First-principles data

- (101) face of alpha-cristobalite SiO<sub>2</sub> carrying 4.9 hydroxyls per square nanometre as single silanols, C atom (in C3H9O3Si; bonded to 2 H, O and Si) of the adsorbed product of the step O-SiMe3* + O3 → O-SiMe2(CH2-OOOH)* (earlier: SiMe3(NMe2) binds at O-H and loses NMe2 as HNMe2), surface concentration Γ = 0.61 nm⁻²: HSE06 ΔSCF on r2SCAN+rVV10 geometries (remark: its lab check passed, but had no case like this; the product may have lower forms) binding energy E<sub>b</sub> of the carbon 1s level with respect to the vacuum level of the surface without adsorbates (calibrated to one measured line) 291.44 eV
- hydrogen interstitial (H_i) in a-In-Ga-Zn-O with In:Ga:Zn = 1:2:1, avg. of 5 sites, 1 Ga + 1 Zn around the O of the OH group: HSE06 (remark: a learned potential made the glass; not checked against measurements) minimum activation energy for a single proton jump to another O, charge state +1 0.63 eV
- clean TiN(100), reaction MoO2Cl2 → MoO2Cl* + Cl* at a full inhibitor layer of benzenethiol (bound by PhSH → C6H5S* + ½ H2; 2.8 per nm²), in-plane cell area 1.78 nm²: r2SCAN+rVV10 (remark: not checked against measurements; from a constrained structure, not a true saddle; the inhibitors move aside, over an unknown barrier) E<sub>TS</sub> relative to the separated reactants -2.41 eV, ΔE<sub>TS</sub>, inhibited minus uninhibited surface, each at its best site 1.54 eV
- clean monoclinic HfO<sub>2</sub>(-111) slab, surface Hf atom (bonded to 6 O, and to F of the adsorbate; 1.1 Å below the adsorbate-free surface's top heavy atom) beside intact adsorbed hexafluoroacetylacetone (enol), surface concentration Γ = 0.76 nm⁻²: r2SCAN on r2SCAN+rVV10 geometries (remark: at best metastable, as a reacted form is lower) Hf Bader charge (ground state) 2.64 e, Bader charge of Hf with the core hole (hole charge included) 2.77 e
- Rh(acac)3* decomposition to Rh(acac)2* and acac* over Rh(111), acac: acetylacetonate: rev-vdW-DF2 (remark: this method puts whole depositions too far uphill) energy of reaction with all species adsorbed separately -1.30 eV
- gaseous (CH3)2CHNCHNC(CH3)2: ωB97M-V//ωB97X-D3(BJ) (remark: not checked against measurements; the ion is at best metastable) EA_ad -0.13 eV
- FSG (SiOF) with 7 at.% F (modeled as Si<sub>36</sub>F<sub>8</sub>O<sub>68</sub>), reaction Si-F + HCl → Si-Cl + HF of one molecule with one Si-F bond, for a single 1.58 Å bond judged typical, the attacked silicon binding fluorine at 1.58 Å and three oxygen atoms at 1.60, 1.60 and 1.62 Å, the leaving fluorine binding 1 Si: PBE0-D3(BJ) on r2SCAN+rVV10 geometries (remark: the same calculation in r2SCAN+rVV10 missed its lab check on reaction energies; the glass is a bond-switching model) reaction energy E<sub>rxn</sub> (w.r.t. the isolated molecule and bare glass, by-product outgassed, negative if downhill) 0.53 eV
- aqueous half-reaction [CuI(H2O)4]⁺ + e⁻ ⇌ [CuI(H2O)3] + H2O: ωB97M-V/SMD//B3LYP-D4 with no outer waters and a literature proton hydration energy (remark: this method missed its lab check; the method's mean absolute error on like measurements is 0.49 V) E° vs SHE 0.91 V
- an O vacancy holding one H in amorphous Ga-Zn oxide (Ga:Zn = 1:2), charge 0, with H bonded to Zn at 1.66 Å, Zn at 1.70 Å, and 2.62 Å from the nearest O: r2SCAN (remark: a learned potential made the glass) Bader net charge on hydrogen -0.43 e
- the a fault with a vector of about [0.67 -0.67 0.5], which began as the antiphase boundary on (1 1 0) with displacement vector 1/2[1 -1 1] in CsCl-type IrAl: r2SCAN (remark: it slid to another displacement vector as it relaxed) radius of the largest empty sphere, measured to the nearest nucleus 1.93 Å
- hydroxylated α-Al2O3(0001), with 15.3 bridging OH per nm², after replacing 5.1 OH per nm² by F, removal of one surface atom as AlF3(g), 1.37 nm² cell: rev-vdW-DF2//r2SCAN+rVV10 (remark: not checked against measurements; an upper bound) energy cost of removal at the easiest site found, with any ligands abstracted from the surface 4.61 eV
- monoclinic Hf<sub>0.5</sub>Zr<sub>0.5</sub>O<sub>2</sub> (P21/c) alloyed with Al and Ta at 12.5% and 12.5% of the metal sites, respectively, no applied stress, one SQS realization with cell contents Hf<sub>12</sub>Zr<sub>12</sub>Al<sub>4</sub>Ta<sub>4</sub>O<sub>64</sub>: PBEsol (remark: not checked against measurements) one third of the trace of the optical dielectric tensor 5.10
- monolayer MoS2, after adsorbing 5.7 O per nm², reaction 1/2 O2(g) → O(surface), 1.40 nm² cell: HSE06//r2SCAN+rVV10 (remark: not checked against measurements; a rebuilt layer, which a real surface needn't reach) average ΔE of reaction over the coverage range from zero to the present coverage -0.76 eV, avg. reaction energy, initial coverage 2.9 nm⁻², final coverage as stated -1.22 eV
- reaction cyclo[CH2CH2CH2CHCH]* → cyclo[CH2CH2CHCHCH]* + H* on Si-terminated C49-TiSi2(021) (axes a < c < b): rev-vdW-DF2 r(C···H) of the scissile bond in the transition structure 1.36 Å, TS imaginary mode frequency with a frozen slab (absolute value) 761 cm-1, transition-state net Bader charge of the adsorbate -0.52 e, zero-point energy correction to the forward activation energy -0.19 eV
- β-Si<sub>3</sub>N<sub>4</sub>, phosphorus-on-nitrogen substitution, 6h N site, charge +1, 1 unpaired electron, no free-carrier scattering, averaged over directions: HSE06 (partly with r2SCAN force constants) + T-matrix and Boltzmann transport (remark: the same calculation in r2SCAN missed its lab check on dopants that give free carriers; the defect's scattering is probably a little low; leaves out scattering by the defect's spin or reorientation; this method makes the pure crystal's conductivity far too high) phonon thermal conductivity at 300 K and a defect density of 1 × 10¹⁷ cm⁻³ 204 W/(m·K), lattice thermal conductivity (LTC) with 1 × 10^18 defects/cm^3 at T = 300 K 197 W/(m·K), 300 K lattice thermal conductivity at a defect density of 1E19 cm-3 158 W/(m·K), κ<sub>ph</sub> (T = 300 K, N<sub>def</sub> = 1 × 10²⁰ cm⁻³) 75.8 W/(m·K)
- amorphous InGaZnO<sub>4</sub> generated with a cooling rate of 3 K/ps, Ga atom (bonded to 4 O at 1.83 to 1.86 Å), pristine structure from quench run 1: r2SCAN (remark: such values missed their lab check; a learned potential made the glass) NQCC C_Q for Ga-71 -17.1 MHz, quadrupolar asymmetry parameter η<sub>Q</sub> 0.24